First-principles data

Formula & Space group & Theory & Result \\
\hline
monoclinic CoLaB₅O₁₀ & P2₁/c & r²SCAN+U & electrons per atom (filled shells, La 5d) 1.1; band centre from the valence band top (filled shells, La 5d) -3.36 eV; electrons per atom (filled shells, La 4f) 0.2; band centre from the valence band top (filled shells, La 4f) -2.39 eV; electrons per atom (filled shells, Co 3d) 7.2; band centre from the valence band top (filled shells, Co 3d) -2.38 eV \\
orthorhombic sodium trichloride & Pnma & r2SCAN & electrons per atom (filled shells, Cl 3p) 5.3; band centre from the valence band top (filled shells, Cl 3p) -1.69 eV \\
monoclinic RhSr₂SbO₆ & P2₁/c & r2SCAN & electrons per atom (filled shells, Rh 4d) 7.3; band centre from the valence band top (filled shells, Rh 4d) -2.38 eV; electrons per atom (filled shells, Sb 5s) 0.7; band centre from the valence band top (filled shells, Sb 5s) -9.40 eV; electrons per atom (filled shells, Sb 5p) 1.1; band centre from the valence band top (filled shells, Sb 5p) -6.10 eV \\
K2MnSi4O10 & P-1 & r²SCAN+U & electrons per atom (filled shells, K 3p) 6.0; band centre from the valence band top (filled shells, K 3p) -12.90 eV; electrons per atom (filled shells, Mn 3d) 5.2; band centre from the valence band top (filled shells, Mn 3d) -2.08 eV; electrons per atom (filled shells, Si 3p) 0.9; band centre from the valence band top (filled shells, Si 3p) -6.40 eV \\
monoclinic In₂AuAg₆ & C2/m & r2SCAN & electrons per atom (filled shells, In 5p) 2.6; band centre from the Fermi level (filled shells, In 5p) -3.45 eV \\
monoclinic Pd₅Mg & C2/m & r2SCAN & electrons per atom (filled shells, Pd 4d) 9.4; band centre from the Fermi level (filled shells, Pd 4d) -2.45 eV \\
monoclinic Ag₂RbCs₃P₂ & Pm & r²SCAN+rVV10 & electrons per atom (filled shells, P 3p) 4.6; band centre from the valence band top (filled shells, P 3p) -1.17 eV \\
C13H32Br2N2O2 & P1 & r²SCAN+rVV10 & electrons per atom (filled shells, C 2p) 3.0; band centre from the valence band top (filled shells, C 2p) -4.81 eV; electrons per atom (filled shells, H 1s) 0.6; band centre from the valence band top (filled shells, H 1s) -5.17 eV; electrons per atom (filled shells, O 2p) 5.0; band centre from the valence band top (filled shells, O 2p) -3.42 eV \\
triclinic VMn₂O₄ & P1 & r²SCAN+U & electrons per atom (filled shells, Mn 3d) 5.1; band centre from the valence band top (filled shells, Mn 3d) -3.50 eV; electrons per atom (filled shells, V 3d) 3.0; band centre from the valence band top (filled shells, V 3d) -3.68 eV; electrons per atom (filled shells, O 2p) 5.1; band centre from the valence band top (filled shells, O 2p) -4.77 eV \\
orthorhombic Rh₆Fe₅Mg & Immm & r2SCAN & electrons per atom (filled shells, Fe 3d) 6.4; band centre from the Fermi level (filled shells, Fe 3d) -4.13 eV; electrons per atom (filled shells, Rh 4d) 8.5; band centre from the Fermi level (filled shells, Rh 4d) -3.17 eV \\
tetragonal Ce₂NBr₃ & I4₁/a & r²SCAN+U & electrons per atom (filled shells, Ce 5d) 1.4; band centre from the valence band top (filled shells, Ce 5d) -3.17 eV; electrons per atom (filled shells, Ce 4f) 1.2; band centre from the valence band top (filled shells, Ce 4f) -0.25 eV; electrons per atom (filled shells, N 2p) 3.9; band centre from the valence band top (filled shells, N 2p) -2.10 eV \\
tetragonal Sn₂CuPtY & I-4m2 & r2SCAN & electrons per atom (filled shells, Y 4d) 2.1; band centre from the Fermi level (filled shells, Y 4d) -2.15 eV; electrons per atom (filled shells, Pt 5d) 9.1; band centre from the Fermi level (filled shells, Pt 5d) -3.54 eV; electrons per atom (filled shells, Cu 3d) 9.8; band centre from the Fermi level (filled shells, Cu 3d) -3.18 eV \\
hexagonal Sn₅GaMn₆Zr & P-6m2 & r2SCAN & electrons per atom (filled shells, Zr 4d) 3.2; band centre from the Fermi level (filled shells, Zr 4d) -1.86 eV; electrons per atom (filled shells, Mn 3d) 5.7; band centre from the Fermi level (filled shells, Mn 3d) -2.73 eV; electrons per atom (filled shells, Ga 4s) 1.3; band centre from the Fermi level (filled shells, Ga 4s) -6.75 eV \\
tetragonal SnPd₁₅Fe₄ & P4/mmm & r2SCAN & electrons per atom (filled shells, Fe 3d) 6.3; band centre from the Fermi level (filled shells, Fe 3d) -4.13 eV; electrons per atom (filled shells, Pd 4d) 9.3; band centre from the Fermi level (filled shells, Pd 4d) -2.93 eV; electrons per atom (filled shells, Sn 5s) 1.4; band centre from the Fermi level (filled shells, Sn 5s) -7.75 eV \\
tetragonal Rh₃FeTi₄ & P4/mmm & r2SCAN & electrons per atom (filled shells, Ti 3d) 2.8; band centre from the Fermi level (filled shells, Ti 3d) -2.55 eV; electrons per atom (filled shells, Fe 3d) 6.9; band centre from the Fermi level (filled shells, Fe 3d) -2.19 eV; electrons per atom (filled shells, Rh 4d) 8.3; band centre from the Fermi level (filled shells, Rh 4d) -3.49 eV \\
monoclinic lithium tartrate & C2 & r²SCAN+rVV10 & electrons per atom (filled shells, H 1s) 0.5; band centre from the valence band top (filled shells, H 1s) -5.83 eV; electrons per atom (filled shells, C 2p) 2.2; band centre from the valence band top (filled shells, C 2p) -5.72 eV; electrons per atom (filled shells, O 2p) 4.8; band centre from the valence band top (filled shells, O 2p) -3.34 eV \\
Cs2HPO3 & Pnma & r2SCAN & electrons per atom (filled shells, O 2p) 5.1; band centre from the valence band top (filled shells, O 2p) -1.93 eV \\
monoclinic AuLaCaTe₃ & P2₁/m & r²SCAN+rVV10 & electrons per atom (filled shells, La 5d) 1.9; electrons per atom (filled shells, La 4f) 0.2; band centre from the valence band top (filled shells, La 4f) -1.55 eV; electrons per atom (filled shells, Au 5d) 9.8; band centre from the valence band top (filled shells, Au 5d) -4.11 eV; electrons per atom (filled shells, Te 5s) 1.8 \\
monoclinic calcium tellurate & P2/c & r2SCAN & electrons per atom (filled shells, Te 5s) 0.7; band centre from the valence band top (filled shells, Te 5s) -9.42 eV; electrons per atom (filled shells, Te 5p) 1.3; band centre from the valence band top (filled shells, Te 5p) -5.22 eV; electrons per atom (filled shells, O 2p) 5.1; band centre from the valence band top (filled shells, O 2p) -2.22 eV \\
tetragonal Ga₄ZrSc₂ & I4/mmm & r2SCAN & electrons per atom (filled shells, Sc 3d) 1.9; band centre from the Fermi level (filled shells, Sc 3d) -1.88 eV; electrons per atom (filled shells, Zr 4d) 2.9; band centre from the Fermi level (filled shells, Zr 4d) -1.43 eV; electrons per atom (filled shells, Ga 4s) 1.1; band centre from the Fermi level (filled shells, Ga 4s) -6.62 eV \\
orthorhombic Pt₂MgCaP₂ & Pmc2₁ & r2SCAN & electrons per atom (filled shells, Pt 5d) 9.0; band centre from the Fermi level (filled shells, Pt 5d) -4.19 eV; electrons per atom (filled shells, P 3p) 4.2; band centre from the Fermi level (filled shells, P 3p) -4.07 eV \\
monoclinic HfRhSr₂O₆ & C2/m & r2SCAN & electrons per atom (filled shells, Rh 4d) 6.9; band centre from the Fermi level (filled shells, Rh 4d) -3.47 eV; electrons per atom (filled shells, Hf 5d) 1.9; band centre from the Fermi level (filled shells, Hf 5d) -4.18 eV; electrons per atom (filled shells, O 2p) 5.0; band centre from the Fermi level (filled shells, O 2p) -3.32 eV \\
AlCrSbO6 & P42nm & r²SCAN+U & electrons per atom (filled shells, Sb 5p) 1.1; band centre from the valence band top (filled shells, Sb 5p) -5.25 eV; electrons per atom (filled shells, O 2p) 5.0; band centre from the valence band top (filled shells, O 2p) -3.14 eV \\
rhombohedral Hf₄CaS₈ & R-3m & r2SCAN & electrons per atom (filled shells, Hf 5d) 2.8; electrons per atom (filled shells, S 3p) 4.7; band centre from the Fermi level (filled shells, S 3p) -4.34 eV \\